compound  symmetry  functional  remark  result
monolayer arsenene stacked on monolayer InSe  -  r2SCAN+rVV10 with HSE06 band edges  -  conduction-band edge of the top layer above that of the bottom layer 0.455 eV
hexagonal Zr(0001) on top of tetragonal AgLaOS(001)  -  r2SCAN+rVV10 with HSE06 band edges  this method failed a lab check: a barrier's change between two metals on one substrate  n-type Schottky barrier height 0.437 eV; p-type Schottky barrier height 1.96 eV
hexagonal WS2(0001)/orthorhombic BeSiN2(100) interface  -  r2SCAN+rVV10  -  work of separation 0.408 J/m²; minimum distance across the interface d_min 2.98 Å; interfacial dipole energy -0.279 eV
Cu(111)/single-layer PtTe2  -  r2SCAN+rVV10 with HSE06 band edges  this method failed a lab check: a barrier's change between two contacts, against spectra  n-type Schottky barrier height 0.820 eV; p-type Schottky barrier height -0.169 eV
P42/mnm GeO2(100) on P4/nmm ThOS(001)  -  r2SCAN+rVV10 with HSE06 band edges  -  valence-band edge of the film above that of the substrate -2.57 eV; conduction-band edge of the film above that of the substrate -0.669 eV
La2ZnO4 (001) surface  Cmce  DFT-r2SCAN  -  surface energy 0.99 J/m²
La2SnSe  I41/amd  r2SCAN+rVV10  -  rigidity modulus 33 GPa; Young's modulus E 84 GPa
cubic InSb(110)/hexagonal BN(0001) interface  -  r2SCAN+rVV10 with HSE06 band edges  -  valence-band edge of the film above that of the substrate 2.21 eV; conduction-band edge of the film above that of the substrate -3.09 eV
orthorhombic BaSiN2(010)/rhombohedral ZnPtF6(01-12) interface  -  r2SCAN+rVV10 with HSE06 band edges  -  valence-band edge of the film above that of the substrate 3.29 eV; conduction-band edge of the film above that of the substrate 3.16 eV
orthorhombic perovskite LaCrO3(100)/cubic AlAs(110) interface  -  r2SCAN+rVV10  -  work of separation 1.93 J/m²; minimum distance across the interface d_min 1.81 Å; interfacial dipole energy -2.00 eV
TaSe2/single-layer HfSe2  -  r2SCAN+rVV10  -  energy per unit area to separate the interface into unrelaxed slabs 0.262 J/m²; out-of-plane spacing between the 2D layer and the electrode 3.40 Å; work function Φ of the contact 5.61 eV; vacuum level shift on adding the 2D layer -0.0641 eV
face-centered cubic Al(100)/orthorhombic SrZrO3(010) interface  -  r2SCAN+rVV10  -  minimum distance across the interface d_min 1.84 Å; interfacial dipole energy 1.82 eV
Fm-3m Al(110) on I-42d AgAlS2(101)  -  r2SCAN+rVV10  this method failed a lab check: work of separation  work of separation 1.36 J/m²
P4/mbm YB4(100) on I41/a SrZnF4(112)  -  r2SCAN+rVV10  -  minimum distance across the interface d_min 1.55 Å; interfacial dipole energy 0.416 eV
hexagonal FeSn(10-10)/chalcopyrite MgGeP2(101) interface  -  r2SCAN+rVV10  -  minimum distance across the interface d_min 2.32 Å; interfacial dipole energy 0.0559 eV
P63/mmc MoSe2(0001) on Pm-3m PbTiO3(100)  -  r2SCAN+rVV10 with HSE06 band edges  -  valence-band edge of the film above that of the substrate 0.858 eV; conduction-band edge of the film above that of the substrate -0.447 eV
cubic TmAu(111)/fcc Cu(111) interface  -  r2SCAN+rVV10  -  work of separation 2.64 J/m²; minimum distance across the interface d_min 2.58 Å; contact potential difference Φ(film) − Φ(substrate) -1.27 eV
R-3c Al2O3(01-12) on Pmc21 AlGaN2(010) [wurtzite (10-10)]  -  r2SCAN+rVV10  -  work of separation 1.26 J/m²; minimum distance across the interface d_min 1.94 Å; interfacial dipole energy -0.154 eV
Pmn21 TaIrTe4(001) on P63/mmc SrCuAs(10-12)  -  r2SCAN+rVV10 with HSE06 band edges  this method failed a lab check: a barrier's change between two metals on one substrate  n-type Schottky barrier height 0.584 eV; p-type Schottky barrier height -0.0599 eV
rhombohedral KErS2(0001)/orthorhombic MgGeN2(100) interface  -  r2SCAN+rVV10  -  work of separation 0.352 J/m²; minimum distance across the interface d_min 2.96 Å; interfacial dipole energy -2.30 eV
Si0.59375Ge0.40625/Si0.78125Ge0.21875 on Si0.5Ge0.5(001)  -  HSE06+SOC  -  conduction-band edge of the second layer above that of the first layer -0.158 eV; valence-band edge of the first layer above that of the second layer 0.105 eV; calculated bandgap of the first layer 0.924 eV; calculated bandgap of the second layer 0.870 eV
cubic CdSe(110)/rhombohedral RbLuO2(0001) interface, fit 2  -  r2SCAN+rVV10 with HSE06 band edges  -  valence-band edge of the film above that of the substrate -1.16 eV; conduction-band edge of the film above that of the substrate -4.94 eV
Nb2O5(100) (B-type pentoxide type) covered by Mo(110)  -  r2SCAN+rVV10  -  vertical distance across the interface 1.39 Å
GdCuAs2  P4/nmm  DFT-r2SCAN  -  exothermicity of the reaction with Mg(s) 1.20 eV per Mg atom; first-step magnesium uptake by weight of starting material 9.8 %